First-principles data

Within DFT-HSE06, a Mg–Si defect pair (Mg_B–Si_B) in hexagonal BN (at the measured lattice, charge +1, spin 1/2, about C1 symmetry, nucleus: B with 3 N at 1.44 to 1.45 Å, 1.44 Å from the atom with the most spin) (remark: in a test radical the isotropic part was over 25% off the all-electron value) is found to have an isotropic ¹¹B hyperfine coupling constant of -15.9 MHz and a ¹¹B anisotropic hyperfine constant b (A∥ = a + 2b) of 5.07 MHz.
The etch step SF4(g) → F (on 1 W) + SF3 (on 1 O) (SF4 breaking its S-F bond) on clean (001)-oriented slab of monoclinic WO3 (1.08 nm² slab cell) was studied in r²SCAN+rVV10, where its zero-point energy correction to the activation barrier, relative to the adsorbed state equals -0.03 eV, its zero-point contribution to the energy of the transition state above the separated reactants equals 0.01 eV, its ΔZPE of adsorption before reaction equals 0.04 eV and its zero-point energy correction to the reaction energy, from separated reactants to product equals 0.03 eV.
H at the coincidence interface of Cu(111) with W(110) (one solute atom per 1.11 nm², matched at 10:8 surface cells, rotated by 5.3°, W strained by -0.3% and -2.3%) was studied in DFT-PBEsol (remark: not checked against measurements; an idealized interface, with no sites tried inside the W), where its min E_seg vs. interstitial solute in bulk Cu (E_seg < 0: segregation favored) equals -0.27 eV.
the reaction N2H4* → NH2NH* + H* on Ru(10-15) precovered with 8.9 NH per nm² (1.35 nm² cell) was studied in harmonic transition-state theory on rev-vdW-DF2 (remark: this method missed its lab check on clean surfaces' barriers), where its log10(k1/s⁻¹), forward step, T = 200 °C equals 7.0, its log10(k1/s⁻¹), forward step, T = 300 °C equals 7.9, its log10(k1/s⁻¹), forward step, T = 400 °C equals 8.6 and its log10 of the reverse rate coefficient in s⁻¹ per surface site at 300 °C, for unit coverages of the reacting species equals 6.0.
A Ga–vacancy defect pair (Ga_As–V_As) in AsGa (most stable configuration of each charge state) was studied in DFT-HSE06 (remark: a charge isn't stable at this strain), where its ΔEf (q = 0) at a hydrostatic volume change ΔV/V0 = +1.5% equals 32 meV and its change in defect formation energy at +2% biaxial strain in the (001) plane, most favorable orientation, charge state 0 equals -31 meV.
Within DD-PBE0 on HSE06 geometries, a Cu–N defect pair (Cu_Zn–N_O) in OZn (charge +3, spin 1/2, about Cs symmetry, nucleus: N with 1 O at 1.25 Å and 1 Cu at 1.88 Å, part of the defect and with the most spin) (remark: may be spin-contaminated) is found to have a ¹⁴N Fermi contact hyperfine constant of 15.3 MHz, an axial part b of the ¹⁴N hyperfine interaction (A∥ = a_iso + 2b) of -31.4 MHz, a CQ(¹⁴N) of -2.71 MHz and a N↑ − N↓ in the atom's Voronoi cell of 1.041 electrons.
Within r²SCAN+rVV10, tetragonal (P42/nmc) Hf0.5Zr0.5O2 co-doped with 9.38 at.% La and 9.38 at.% P (cation basis) (fully relaxed, single Hf13Zr13La3P3O64 SQS) (remark: not checked against measurements; the tetragonal cell is distorted, and is tetragonal only on average) is found to have an average ion-clamped dielectric constant ε∞ of 4.65.
The reaction O(surface) + H2S(g) → S(surface) + H2O(g) on initially bare rutile SnO2(110), after replacing 7.0 O per nm² by S (1.29 nm² cell) was studied in HSE06//r²SCAN+rVV10 (remark: not checked against measurements; sensitive to the slab's thickness), where its coverage-averaged reaction energy, 0 → this coverage equals -0.44 eV and its incremental reaction energy, averaged from 4.7 per nm² up to this coverage equals -0.24 eV.
A Lu–Lu defect pair (Lu_Hf–Lu_Hf) in m-HfO2 (net magnetization 0 μB (q = 0), 1 μB (q = -1), metastable geometry for q = -1) was studied in DD-r²SCAN (remark: one charge is never the lowest (negative U); the host also self-traps holes; such values missed their lab check), where its vertical optical transition energy for hole ionization at q = 0 equals 6.26 eV.
A Zn atom (bonded to 4 O; 3.08 Å from the defect) at interstitial H (charge -1; as H on metal; nearest metals In at 1.8 Å, In at 2.0 Å, Zn at 2.9 Å, Zn at 3.1 Å and In at 3.4 Å) in non-crystalline In-Zn oxide of metal composition In:Zn = 2:1 was studied in DFT-r2SCAN (remark: not checked against measurements; a learned potential made the glass; usually not the lowest form at this charge; without the cell's charged background, about 0.2 eV higher per unit of positive charge; with the core hole its sign may differ), where its ΔEB(Zn 1s, initial state) with respect to the pristine-film Zn average equals -0.18 eV and its Zn 1s BE shift (initial state only, same atom, defective minus pristine) equals 0.03 eV.
MoI4* → MoI3* + I* on Mo(110) already carrying 3.6 × 10¹⁴ C2H5/cm² (slab cell with a surface area of 1.12 nm²) was studied in harmonic transition-state theory on r²SCAN+rVV10//rev-vdW-DF2 (remark: the same calculation in rev-vdW-DF2 missed its lab check on clean surfaces' barriers; the barrier may be too high, as the path starts above the reactants' lowest state; the saddle has no imaginary mode on a rigid slab; the layer rearranges into a higher form than its reference, and a lower one may exist; may be too fast, as any rise to the separated fragments isn't counted), where its log₁₀ of the reaction probability per gas-surface collision at 300 °C, without blocking by the layer equals 0.0.
Within DFT-HSE06, tetragonal (P42/nmc) HfO2 co-doped with 3.12 at.% Y and 3.12 at.% P (cation basis) (fully relaxed, single Hf30YPO64 SQS) (remark: not checked against measurements; the tetragonal cell is distorted, and is tetragonal only on average) is found to have a theoretical band gap (counting any defect levels) of 6.16 eV.
Within DFT-r2SCAN, the nitrogen vacancy with an added fluorine atom near the interface of Al2O3 deposited on Al0.25Ga0.75N(0001) (4.0 Å inside Al0.25Ga0.75N from interface 1, Al2O3/Al0.25Ga0.75N on the (0001) Ga face) (remark: one site in one model; not checked against measurements) is found to have a binding energy of F relative to an interstitial F 5.1 Å into the Al0.25Ga0.75N, EF at the VBM of Al0.25Ga0.75N (positive = bound) of 7.45 eV, an energy gained by moving F from an interstitial site 5.1 Å into Al0.25Ga0.75N to the bound site, EF at the gap centre of Al0.25Ga0.75N of 4.64 eV and a dissociation energy to interstitial F 5.1 Å inside the Al0.25Ga0.75N, Fermi level at the bottom of the Al0.25Ga0.75N conduction band of 3.48 eV.
Within DFT-r2SCAN, a Ga atom (bonded to 3 O and 1 H; to 4 O without the defect; 1.43 Å from the defect) at an O vacancy with one H 2.1 Å away (charge -1; as H on metal; the missing O was bonded to 2 Ga and 1 Zn; the metals nearest to the vacant site are Ga at 1.4 Å, Ga at 1.4 Å, Zn at 1.9 Å, Ga at 3.8 Å and In at 3.8 Å) in amorphous InGaZnO4 with a low mass density of 5.24 g cm⁻³ (remark: such values missed their lab check; a learned potential made the glass; metals trap two of the electrons, and in HSE06 such forms are almost never as stable as charge +1) is found to have a C_Q(⁷¹Ga) of -10.9 MHz and an EFG tensor asymmetry of 0.21.
Within PBEsol on r²SCAN geometries, vacancy-mediated In diffusion in AlSc (space group Pm-3m) (Al-site substitutional–vacancy pair, vacancy also on the Al site) (remark: not checked against measurements) is found to have a binding energy of the solute–vacancy pair (positive values mean binding) of 0.05 eV.
Within RPBE on r²SCAN geometries, vacancy-mediated Ir diffusion in CNb (space group Fm-3m) (Nb-site substitutional–vacancy pair, vacancy also on the Nb site) (remark: not checked against measurements; the ideal crystal is unstable in this method) is found to have a binding energy of the solute–vacancy pair (positive values mean binding) of 0.28 eV.